DFT results

substitutional O at the Co site 3.8 Å below the Co/Si-terminated CoSi<sub>2</sub>(110) surface, O relaxes off the site by BEEF-vdW on rescaled rev-vdW-DF2 geometries (remark: the same calculation in rev-vdW-DF2 missed its lab check on pure metals) -> formation energy of substitutional O from gaseous H<sub>2</sub>O, yielding H<sub>2</sub> gas and ferromagnetic bulk Co 1.92 eV
Mg in place of one Ni atom 3.8 Å below the Si-terminated NiSi2(111) surface by rev-vdW-DF2 (remark: this method missed its lab check on pure metals; metastable, as a structure with a displaced host atom lies lower) -> Mg-on-Ni substitutional formation energy E<sub>form</sub> with chemical potentials from the elemental solids (Ni ferromagnetic) 3.70 eV
Ru in place of one Ni atom 2.0 Å below the ferromagnetic Ni(111) surface by RPBE on rescaled rev-vdW-DF2 geometries (remark: the same calculation in rev-vdW-DF2 missed its lab check on pure metals) -> Ru-on-Ni substitutional formation energy E<sub>form</sub> with chemical potentials from the elemental solids (Ni ferromagnetic) 0.43 eV, solute segregation energy (zero at the corresponding site 4.0 Å deep, negative where this site is more stable) -0.02 eV
B_Mo in the first atomic plane of stepped Mo(321) by rev-vdW-DF2 (remark: this method missed its lab check on pure metals) -> substitution energy of B for Mo (B referenced to gas-phase BH<sub>3</sub> minus 3/2 H<sub>2</sub>, Mo to solid Mo) -1.56 eV, solute segregation energy (zero at the corresponding site 4.0 Å deep, negative where this site is more stable) -2.44 eV
Rh-for-W substitution in amorphous W<sub>39</sub>Si<sub>23</sub>N<sub>38</sub>, mean over sites by RPBE on r2SCAN geometries (remark: not checked against measurements; a learned potential made the glass) -> energy of substitution with Rh and W chemical potentials taken from the bulk elements -0.50 eV
Si-terminated PtSi(011) surface with one Si atom at 3.1 Å depth replaced by As, axes b < a < c by RPBE on rescaled rev-vdW-DF2 geometries (remark: the same calculation in rev-vdW-DF2 missed its lab check on pure metals) -> substitution energy of As for Si (As referenced to gas-phase AsH<sub>3</sub> minus 3/2 H<sub>2</sub>, Si to solid Si) 0.91 eV, solute segregation energy (zero at the corresponding site 5.1 Å deep, negative where this site is more stable) 0.12 eV
Cu-for-Zr substitution in amorphous Zr<sub>61</sub>Ni<sub>39</sub>, mean over sites by PBEsol on r2SCAN geometries (remark: not checked against measurements; a learned potential made the glass; only 2 sites gave a value) -> energy of substitution with Cu and Zr chemical potentials taken from the bulk elements 0.76 eV
C in place of one Ru atom 4.3 Å below the Al-terminated RuAl(100) surface, C relaxes off the site by r2SCAN+rVV10 on rescaled rev-vdW-DF2 geometries (remark: the same calculation in rev-vdW-DF2 missed its lab check on pure metals) -> ΔE<sub>sub</sub> for C replacing Ru, with μ(C) = E(CH<sub>4</sub>, gas) − 2 E(H<sub>2</sub>, gas) and μ(Ru) = E(solid Ru) per atom 4.22 eV
single nickel solute atom on a substitutional site 2.1 Å below the (0001) surface of ruthenium by r2SCAN+rVV10 on rescaled rev-vdW-DF2 geometries (remark: the same calculation in rev-vdW-DF2 missed its lab check on pure metals) -> substitutional defect formation energy E<sub>f</sub> (μ_Ni from ferromagnetic bulk Ni, μ_Ru from bulk Ru) 0.56 eV, solute segregation energy (zero at the corresponding site 4.2 Å deep, negative where this site is more stable) 0.15 eV
substitutional Ga at the Mo site 1.7 Å below the Si-terminated (10-11) surface of hexagonal MoSi<sub>2</sub>, Ga relaxes off the site by rev-vdW-DF2 (remark: this method missed its lab check on pure metals) -> substitution energy of Ga for Mo (Ga referenced to gas-phase GaH<sub>3</sub> minus 3/2 H<sub>2</sub>, Mo to solid Mo) 0.05 eV, solute segregation energy (zero at the corresponding site 4.6 Å deep, negative where this site is more stable) -2.30 eV
Cl_Co in CoAl(110) (Al/Co-terminated, site depth 2.1 Å), Cl relaxes off the site by r2SCAN+rVV10 on rescaled rev-vdW-DF2 geometries (remark: the same calculation in rev-vdW-DF2 missed its lab check on pure metals; the slab may have a lower magnetic state) -> formation energy of substitutional Cl on the Co site, with μ_Cl from gas-phase HCl − ½ H<sub>2</sub> and μ_Co from ferromagnetic bulk Co 3.96 eV, solute segregation energy (zero at the corresponding site 4.1 Å deep, negative where this site is more stable) -1.54 eV
substitutional W on one Si site 4.4 Å below the Si-terminated C54-TiSi<sub>2</sub>(111) surface, axes a < b < c by BEEF-vdW on rescaled rev-vdW-DF2 geometries (remark: the same calculation in rev-vdW-DF2 missed its lab check on pure metals; the clean surface is partly reconstructed) -> E<sub>f</sub>(W_Si) with respect to solid W and Si 1.96 eV